Simulation summary

Q: What does PBE+D3(BJ) give for Td-tungsten ditelluride?
A: The formation energy is -0.08 eV/atom.
As measured, it has a formation enthalpy of -38 kJ/mol (single crystal, 298.15 K, fluorine combustion calorimetry).

Task: estimate the LDA result for CoNiAs2 [P-3m1] (remark: doubtful: it includes the strain energy of another functional's geometry).
Answer: formation energy -0.34 eV/atom

Q: What does HSE06@PBE give for the (100) surface of MgZnF4 [Cmmm] (6.5 Å film)?
A: The calculated smallest direct gap is 7.222 eV.

Q: What does HSE06@PBE give for the matlockite-type SrFBr(100) surface [P4/nmm] (8.4 Å film)?
A: The calculated smallest direct gap is 5.449 eV.